Q: What does HSE06 give for Ga$_2$GeSe (space group I$\bar{4}$2d)?
A: The HSE06 Fermi surface complexity factor for electrons is 0.9, the smallest principal electron effective mass (HSE06) is 0.07 m_e, the HSE06 conduction-band effective mass in the heavy-mass direction is 0.07 m_e, the smallest HSE06 direct gap between the first and second conduction bands near the band edge is 0.72 eV, the assured Fermi surface complexity factor for electrons from HSE06 is 0.9 and the assured electron density-of-states effective mass (HSE06) is 0.07 m_e.

Task: estimate the HSE06 result for Ag$_4$HgGe$_2$S$_7$ (space group Cc).
Answer: HSE06 Fermi surface complexity factor for electrons 0.9, smallest principal electron effective mass (HSE06) 0.17 m_e, HSE06 conduction-band effective mass in the heavy-mass direction 0.23 m_e, smallest HSE06 direct gap between the first and second conduction bands near the band edge 1.09 eV, assured Fermi surface complexity factor for electrons from HSE06 0.9 and assured electron density-of-states effective mass (HSE06) 0.20 m_e

Q: What does HSE06 give for CdGa$_4$As$_4$S (space group R3m)?
A: The HSE06 Fermi surface complexity factor for electrons is 0.9, the smallest principal electron effective mass (HSE06) is 0.08 m_e, the HSE06 conduction-band effective mass in the heavy-mass direction is 0.09 m_e, the smallest HSE06 direct gap between the first and second conduction bands near the band edge is 0.28 eV, the assured Fermi surface complexity factor for electrons from HSE06 is 0.9 and the assured electron density-of-states effective mass (HSE06) is 0.08 m_e.

Task: estimate the HSE06 result for Cu2ZnGeTeS3 (space group Cm).
Answer: HSE06 Fermi surface complexity factor for electrons 1, smallest principal electron effective mass (HSE06) 0.20 m_e, HSE06 conduction-band effective mass in the heavy-mass direction 0.25 m_e, smallest HSE06 direct gap between the first and second conduction bands near the band edge 1.22 eV, assured Fermi surface complexity factor for electrons from HSE06 0.9 and assured electron density-of-states effective mass (HSE06) 0.19 m_e

Task: estimate the HSE06 result for CuAl3Sb2Se2 (space group P-4m2).
Answer: HSE06 Fermi surface complexity factor for electrons 0.9, smallest principal electron effective mass (HSE06) 0.17 m_e, HSE06 conduction-band effective mass in the heavy-mass direction 0.19 m_e, smallest HSE06 direct gap between the first and second conduction bands near the band edge 0.51 eV, assured Fermi surface complexity factor for electrons from HSE06 0.9 and assured electron density-of-states effective mass (HSE06) 0.16 m_e

Q: What does HSE06 give for Cu$_2$SiTe$_3$ (space group Cc)?
A: The HSE06 Fermi surface complexity factor for electrons is 1.1, the smallest principal electron effective mass (HSE06) is 0.24 m_e, the HSE06 conduction-band effective mass in the heavy-mass direction is 0.66 m_e, the smallest HSE06 direct gap between the first and second conduction bands near the band edge is 0.14 eV, the assured Fermi surface complexity factor for electrons from HSE06 is 1.1 and the assured electron density-of-states effective mass (HSE06) is 0.40 m_e.

Task: estimate the HSE06 result for Ga$_3$PSe$_3$ (space group R3m).
Answer: HSE06 Fermi surface complexity factor for electrons 1.2, smallest principal electron effective mass (HSE06) 0.19 m_e, HSE06 conduction-band effective mass in the heavy-mass direction 0.29 m_e, smallest HSE06 direct gap between the first and second conduction bands near the band edge 0.04 eV, assured Fermi surface complexity factor for electrons from HSE06 1.1 and assured electron density-of-states effective mass (HSE06) 0.25 m_e

Task: estimate the HSE06 result for Ag2CdSiS4 (space group Pmn21).
Answer: HSE06 Fermi surface complexity factor for electrons 1, smallest principal electron effective mass (HSE06) 0.23 m_e, HSE06 conduction-band effective mass in the heavy-mass direction 0.26 m_e, smallest HSE06 direct gap between the first and second conduction bands near the band edge 1.16 eV, assured Fermi surface complexity factor for electrons from HSE06 1 and assured electron density-of-states effective mass (HSE06) 0.23 m_e